Formula; Space group; System; Functional; Remark; Result
LaScPd6; P4/mmm; neutral Sc vacancy, 32-atom cell; HISS; -; density of states within about 0.4 eV of the Fermi level 0.261 states/eV per atom
hexagonal TaNbCo₄; P-6m2; -; r2SCAN; -; "lattice constant a 4.785 Å; lattice constant c 7.863 Å"
InGaSe3; P21/m; sheet, 4 layers; r2SCAN+D3(BJ); -; hole mass (harmonic mean over directions) 0.463 m_e
tetragonal RhPdCu₆; P4/mmm; neutral V_{Cu} defect (next to 8 Cu and 4 Pd), 32 atoms/cell; PBEsol; -; density of states within about 0.4 eV of the Fermi level 0.709 states/eV per atom
tetragonal Ti₅Zn₂Al; I4/mmm; -; WC; doubtful: it includes the strain energy of another functional's geometry; formation energy -0.26 eV/atom
Mg2C3; Pnnm; (001) surface, 9.3 Å film; r2SCAN; -; surface energy 1.15 J/m2
orthorhombic V₃Ni₂; Fmmm; -; r2SCAN; -; volume 12.0 Å³/atom
tetragonal WTiO₄(110) surface; I4₁md; 7.1 Å slab; r2SCAN; -; "mean distance to the nearest neighbour 1.863 Å; distance between the film's outermost nuclei 6.853 Å; shortest distance between two atoms 1.801 Å"
antifluorite lithia(311) surface; -; 13.8 Å slab; PBEsol; -; electron affinity 1.45 eV
tetragonal LaYO₂Te(100) surface; I4mm; 4.0 Å slab; r2SCAN; -; "mean distance to the nearest neighbour 2.365 Å; distance between the film's outermost nuclei 3.633 Å; shortest distance between two atoms 2.108 Å"
orthorhombic KNaPdS₂(010) surface; Cmc2₁; 22.0 Å slab; LDA; -; ionization potential 3.83 eV
trigonal Ba₂TiMnSe₆(10-10) surface; P-3m1; 12.0 Å slab; r2SCAN; "not the ground state; doubtful: it includes the strain energy of another functional's geometry"; surface energy 0.25 J/m2
TaVSi; P4/nmm; (100) surface, 12.3 Å film; PET-OMat-S (machine-learned potential); -; surface energy 2.73 J/m2
Ti4Al3; -; (0001) film, about 11 Å thick; PBEsol; -; density of states within about 0.2 eV of the Fermi level 1.017 states/eV per atom
orthorhombic MgSnO₂; Aem2; neutral V_{Mg} defect, 32 atoms/cell; rVV10; -; "mean outward shift of the defect site's first shell of neighbours 0.248 Å; largest shift of a host atom 0.500 Å"
monoclinic La₆SbBiAs₄; C2; -; PBEsol; -; volume 30.4 Å³/atom
Ag2TeCl6; R-3; sheet, 2 layers; MGGAC; -; ionization potential 7.24 eV
Rb2NaRhBr6; P-3m1; (10-10) surface, 12.7 Å film; PBEsol; -; surface energy 0.09 J/m2
tetragonal Nb₂Pd₉Zn; P4/mmm; neutral Pd_{Nb} defect, relative to the pure elements, supercell of 24 atoms; MACE-MPA-0 (machine-learned potential); -; formation energy 1.09 eV
monoclinic InGaAl₈P₈Sb₂; C2; -; PBEsol; -; formation energy -0.40 eV/atom
In₄TeSe₂S; -; atomically thin sheet; r2SCAN; -; "mean distance to the nearest neighbour 2.633 Å; height between the outermost atoms 5.853 Å; lattice constant a 8.130 Å; lattice constant b 8.130 Å; mean distance from Se to its 3 nearest neighbours 2.653 Å; mean distance from Te to its 3 nearest neighbours 2.824 Å"
ScAgP2Se6; P-31c; sheet, 3 layers; rVV10; -; electron affinity 4.26 eV
orthorhombic La₂Cu₄AsP₃; Amm2; -; r2SCAN; -; "density of states within about 0.4 eV of the Fermi level 0.357 states/eV per atom; energy of mixing from LaCu2P2 and LaCu2As2 in the I4/mmm structure 1.178 meV/atom"
monoclinic ZnSi₃O₇; Cc; neutral V_{Zn} defect, 44 atoms/cell; PBEsol; -; "net spin moment of the cell 2 μB; largest spin moment on one atom 0.604 μB"